Calculated properties

* Pt2 cluster on Al(111), lowest form found, unreacted with the surface: r2SCAN+rVV10 (remark: this method missed its lab check) energy gain per atom on clustering of isolated adatoms (positive if clustering is favourable) 0.06 eV, energy required to detach a single atom from the cluster onto the bare surface as an isolated adatom 0.12 eV, E/atom above the bulk metal -0.37 eV, Eb = (E_slab + n E_atom − E_cluster/slab)/n 6.48 eV
* Cu_6 on α-cristobalite SiO2(101) with 4.9 F/nm², lowest form found, unreacted with the surface: HSE06+D3(BJ)//r2SCAN+rVV10 (remark: the same calculation in r2SCAN+rVV10 missed its lab check) energy gain per atom on clustering of isolated adatoms (positive if clustering is favourable) 1.59 eV, Eb = (E_slab + n E_atom − E_cluster/slab)/n 1.81 eV, ΔE of fission into supported clusters of size 4 and 2 2.28 eV
* 2-atom Cu cluster on Ru(0001), with a full layer of H in fcc hollows, lowest form found, unreacted with the surface: RPBE (remark: the same calculation in r2SCAN+rVV10 missed its lab check; rests on an intact structure that is metastable against reacting with the surface) energy gain per atom on clustering of isolated adatoms (positive if clustering is favourable) 0.15 eV, energy required to detach a single atom from the cluster onto the bare surface as an isolated adatom 0.29 eV, E/atom above the bulk metal 1.01 eV, Eb = (E_slab + n E_atom − E_cluster/slab)/n 2.03 eV
* Bi_5 cluster on monolayer WSe2, lowest form found, unreacted with the surface: rev-vdW-DF2 (remark: the same calculation in r2SCAN+rVV10 missed its lab check) energy gain per atom on clustering of isolated adatoms (positive if clustering is favourable) 1.94 eV, energy required to detach a single atom from the cluster onto the bare surface as an isolated adatom 1.44 eV, Eb = (E_slab + n E_atom − E_cluster/slab)/n 2.28 eV, ΔE of fission into supported clusters of size 3 and 2 2.14 eV
* 3-atom Ag cluster on the bare α-Al2O3(0001) surface, lowest form found, unreacted with the surface: PBEsol (remark: the same calculation in r2SCAN+rVV10 missed its lab check; the flat form isn't level) energy gain per atom on clustering of isolated adatoms (positive if clustering is favourable) 1.04 eV, energy required to detach a single atom from the cluster onto the bare surface as an isolated adatom 0.94 eV, E/atom above the bulk metal 1.38 eV, Eb = (E_slab + n E_atom − E_cluster/slab)/n 1.71 eV
* 2-atom Ru cluster on TiN(111) capped by 1 ML O occupying the N sites of the following layer, lowest form found, unreacted with the surface: RPBE (remark: the same calculation in r2SCAN+rVV10 missed its lab check; rests on an intact structure that is metastable against reacting with the surface; its magnetic state differs between methods; an idealized termination) energy gain per atom on clustering of isolated adatoms (positive if clustering is favourable) 0.13 eV, energy required to detach a single atom from the cluster onto the bare surface as an isolated adatom 0.25 eV, E/atom above the bulk metal 3.74 eV, Eb = (E_slab + n E_atom − E_cluster/slab)/n 2.23 eV
* W6 cluster on Pt(111), lowest form found, unreacted with the surface: PBEsol (remark: the same calculation in r2SCAN+rVV10 missed its lab check; rests on an intact structure that is metastable against reacting with the surface) energy gain per atom on clustering of isolated adatoms (positive if clustering is favourable) 0.58 eV, energy required to detach a single atom from the cluster onto the bare surface as an isolated adatom 0.78 eV, E/atom above the bulk metal 1.50 eV, Eb = (E_slab + n E_atom − E_cluster/slab)/n 7.64 eV, ΔE of fission into supported clusters of size 4 and 2 1.51 eV, ΔE of fission into supported clusters of size 3 and 3 1.06 eV
* a 4-atom Cu cluster on β-Si3N4(10-10) with 4.5 NH2 and 4.5 NH per nm², lowest form found, unreacted with the surface: HSE06+D3(BJ)//r2SCAN+rVV10 (remark: the same calculation in r2SCAN+rVV10 missed its lab check; may include a change of the surface itself) energy gain per atom on clustering of isolated adatoms (positive if clustering is favourable) 1.14 eV, Eb = (E_slab + n E_atom − E_cluster/slab)/n 2.13 eV, ΔE of fission into supported clusters of size 2 and 2 0.82 eV
* 2-atom Co cluster on clean Si(100), p(2×2) asymmetric-dimer reconstruction, lowest form found, unreacted with the surface: rev-vdW-DF2 (remark: the same calculation in r2SCAN+rVV10 missed its lab check; an atom lies within the surface; the flat form isn't level) energy gain per atom on clustering of isolated adatoms (positive if clustering is favourable) -0.08 eV, energy required to detach a single atom from the cluster onto the bare surface as an isolated adatom -0.15 eV, E/atom above the bulk metal 0.91 eV, Eb = (E_slab + n E_atom − E_cluster/slab)/n 4.26 eV
* supported Al_4 cluster on θ-TaN(0001) terminated by a complete NH layer at the next N positions, lowest form found, unreacted with the surface: RPBE (remark: the same calculation in r2SCAN+rVV10 missed its lab check; rests on an intact structure that is metastable against reacting with the surface; an idealized termination) energy gain per atom on clustering of isolated adatoms (positive if clustering is favourable) -0.40 eV, energy required to detach a single atom from the cluster onto the bare surface as an isolated adatom -0.54 eV, E/atom above the bulk metal 0.60 eV, Eb = (E_slab + n E_atom − E_cluster/slab)/n 2.56 eV, ΔE of fission into supported clusters of size 2 and 2 -0.28 eV
* a 4-atom Rh cluster on bare RuAl(110), lowest form found, unreacted with the surface: PBEsol (remark: the same calculation in r2SCAN+rVV10 missed its lab check; a larger cell may hold a lower, longer shape) energy gain per atom on clustering of isolated adatoms (positive if clustering is favourable) 0.30 eV, energy required to detach a single atom from the cluster onto the bare surface as an isolated adatom 0.11 eV, E/atom above the bulk metal 0.66 eV, Eb = (E_slab + n E_atom − E_cluster/slab)/n 6.01 eV, ΔE of fission into supported clusters of size 2 and 2 0.50 eV
* 4-atom Mo cluster on bare β-Mo2N(001), lowest form found, unreacted with the surface: PBEsol (remark: the same calculation in r2SCAN+rVV10 missed its lab check) energy gain per atom on clustering of isolated adatoms (positive if clustering is favourable) 0.83 eV, E/atom above the bulk metal 1.42 eV, Eb = (E_slab + n E_atom − E_cluster/slab)/n 5.70 eV
* Bi6 cluster on Ta(110), lowest form found, unreacted with the surface: r2SCAN+rVV10 (remark: this method missed its lab check; a larger cell may hold a lower, longer shape) energy gain per atom on clustering of isolated adatoms (positive if clustering is favourable) 0.01 eV, energy required to detach a single atom from the cluster onto the bare surface as an isolated adatom -0.14 eV, Eb = (E_slab + n E_atom − E_cluster/slab)/n 4.25 eV, ΔE of fission into supported clusters of size 4 and 2 -0.23 eV, ΔE of fission into supported clusters of size 3 and 3 -0.26 eV
* a 4-atom Ti cluster on Ir(111), lowest form found, unreacted with the surface: RPBE (remark: the same calculation in r2SCAN+rVV10 missed its lab check) energy gain per atom on clustering of isolated adatoms (positive if clustering is favourable) -0.38 eV, energy required to detach a single atom from the cluster onto the bare surface as an isolated adatom -0.67 eV, E/atom above the bulk metal -0.90 eV, Eb = (E_slab + n E_atom − E_cluster/slab)/n 5.71 eV, ΔE of fission into supported clusters of size 2 and 2 -0.71 eV
* cluster of 4 Rh atoms on the bare monoclinic HfO2(-111) surface, lowest form found, unreacted with the surface: HSE06+D3(BJ)//r2SCAN+rVV10 (remark: the same calculation in r2SCAN+rVV10 missed its lab check; rests on an intact structure that is metastable against reacting with the surface) energy gain per atom on clustering of isolated adatoms (positive if clustering is favourable) 0.83 eV
* Ru_4 cluster on monolayer WS2, lowest form found, unreacted with the surface: rev-vdW-DF2 (remark: the same calculation in r2SCAN+rVV10 missed its lab check) energy gain per atom on clustering of isolated adatoms (positive if clustering is favourable) 1.37 eV, energy required to detach a single atom from the cluster onto the bare surface as an isolated adatom 2.35 eV, E/atom above the bulk metal 2.92 eV, Eb = (E_slab + n E_atom − E_cluster/slab)/n 4.24 eV
* Pd6 cluster on Cu(111), lowest form found, unreacted with the surface: RPBE (remark: the same calculation in r2SCAN+rVV10 missed its lab check; a larger cell may hold a lower, longer shape) energy gain per atom on clustering of isolated adatoms (positive if clustering is favourable) 0.34 eV, energy required to detach a single atom from the cluster onto the bare surface as an isolated adatom 0.52 eV, Eb = (E_slab + n E_atom − E_cluster/slab)/n 2.86 eV, ΔE of fission into supported clusters of size 4 and 2 0.72 eV, ΔE of fission into supported clusters of size 3 and 3 0.75 eV
* a 4-atom Ta cluster on Mo(110), lowest form found, unreacted with the surface: RPBE (remark: the same calculation in r2SCAN+rVV10 missed its lab check) energy gain per atom on clustering of isolated adatoms (positive if clustering is favourable) 0.58 eV, energy required to detach a single atom from the cluster onto the bare surface as an isolated adatom 1.01 eV, E/atom above the bulk metal 0.48 eV, Eb = (E_slab + n E_atom − E_cluster/slab)/n 7.00 eV, ΔE of fission into supported clusters of size 2 and 2 1.27 eV
* Mg2 cluster on W(110), lowest form found, unreacted with the surface: RPBE (remark: the same calculation in r2SCAN+rVV10 missed its lab check) energy gain per atom on clustering of isolated adatoms (positive if clustering is favourable) 0.03 eV, energy required to detach a single atom from the cluster onto the bare surface as an isolated adatom 0.07 eV, E/atom above the bulk metal -0.46 eV, Eb = (E_slab + n E_atom − E_cluster/slab)/n 1.80 eV
* Rh_5 supported on single-layer h-BN, lowest form found, unreacted with the surface: rev-vdW-DF2 (remark: the same calculation in r2SCAN+rVV10 missed its lab check) energy gain per atom on clustering of isolated adatoms (positive if clustering is favourable) 2.09 eV, energy required to detach a single atom from the cluster onto the bare surface as an isolated adatom 2.99 eV, E/atom above the bulk metal 2.66 eV, Eb = (E_slab + n E_atom − E_cluster/slab)/n 3.45 eV, ΔE of fission into supported clusters of size 3 and 2 4.44 eV
* a 4-atom Al cluster on bare GaAs(110), lowest form found, unreacted with the surface: PBEsol (remark: the same calculation in r2SCAN+rVV10 missed its lab check; the flat form isn't level) energy gain per atom on clustering of isolated adatoms (positive if clustering is favourable) 0.54 eV, E/atom above the bulk metal 0.75 eV, Eb = (E_slab + n E_atom − E_cluster/slab)/n 3.06 eV, ΔE of fission into supported clusters of size 2 and 2 1.26 eV
* Mo_2 cluster on a 1T-PtSe2 monolayer, lowest form found, unreacted with the surface: rev-vdW-DF2 (remark: the same calculation in r2SCAN+rVV10 missed its lab check; rests on an intact structure that is metastable against reacting with the surface) energy gain per atom on clustering of isolated adatoms (positive if clustering is favourable) 0.93 eV, energy required to detach a single atom from the cluster onto the bare surface as an isolated adatom 1.86 eV, E/atom above the bulk metal 3.51 eV, Eb = (E_slab + n E_atom − E_cluster/slab)/n 3.25 eV
* 2-atom W cluster on bare NiSi(010), in the setting Pnma, whose b is the shortest axis, lowest form found, including any reaction with the surface: RPBE (remark: the same calculation in r2SCAN+rVV10 missed its lab check; may include a change of the surface itself; it reacts with the surface, and a lower structure may well be missing; the thin slab distorts; the surface is metastable, as it has a lower form) energy gain per atom on clustering of isolated adatoms (positive if clustering is favourable) 0.26 eV, E/atom above the bulk metal 1.07 eV, Eb = (E_slab + n E_atom − E_cluster/slab)/n 6.59 eV
* Au2 cluster on Ag(111), lowest form found, unreacted with the surface: r2SCAN+rVV10 (remark: this method missed its lab check) energy gain per atom on clustering of isolated adatoms (positive if clustering is favourable) 0.07 eV, energy required to detach a single atom from the cluster onto the bare surface as an isolated adatom 0.14 eV, E/atom above the bulk metal 0.65 eV, Eb = (E_slab + n E_atom − E_cluster/slab)/n 3.17 eV
* a 5-atom Cu cluster on monolayer MoS2, lowest form found, unreacted with the surface: rev-vdW-DF2 (remark: the same calculation in r2SCAN+rVV10 missed its lab check) energy gain per atom on clustering of isolated adatoms (positive if clustering is favourable) 0.80 eV, energy required to detach a single atom from the cluster onto the bare surface as an isolated adatom 1.17 eV, E/atom above the bulk metal 1.40 eV, Eb = (E_slab + n E_atom − E_cluster/slab)/n 2.20 eV, ΔE of fission into supported clusters of size 3 and 2 1.59 eV
* a 2-atom Pd cluster on bare GaN(10-10), lowest form found, unreacted with the surface: rev-vdW-DF2 (remark: the same calculation in r2SCAN+rVV10 missed its lab check) energy gain per atom on clustering of isolated adatoms (positive if clustering is favourable) 0.17 eV, energy required to detach a single atom from the cluster onto the bare surface as an isolated adatom 0.34 eV, E/atom above the bulk metal 1.14 eV, Eb = (E_slab + n E_atom − E_cluster/slab)/n 2.88 eV
* cluster of 5 In atoms on graphene, lowest form found, unreacted with the surface: PBEsol (remark: the same calculation in r2SCAN+rVV10 missed its lab check) energy gain per atom on clustering of isolated adatoms (positive if clustering is favourable) 0.62 eV, energy required to detach a single atom from the cluster onto the bare surface as an isolated adatom 1.06 eV, Eb = (E_slab + n E_atom − E_cluster/slab)/n 1.58 eV, ΔE of fission into supported clusters of size 3 and 2 2.13 eV
* In2 cluster on Co(0001), lowest form found, unreacted with the surface: r2SCAN+rVV10 (remark: this method missed its lab check) energy gain per atom on clustering of isolated adatoms (positive if clustering is favourable) 0.02 eV, energy required to detach a single atom from the cluster onto the bare surface as an isolated adatom 0.03 eV, Eb = (E_slab + n E_atom − E_cluster/slab)/n 3.22 eV